Computed values

Task: estimate the ωB97X-D3(BJ) result for gaseous TeH(NiPr2)⁺ (doublet, cation of: (diisopropylamido)hydridotellurium) (remark: the ion is at best metastable).
Answer: center–ligand internuclear distance R(Te–H) 1.651 Å, Te–N interatomic distance 1.961 Å and ∠H–Te–N 93 degrees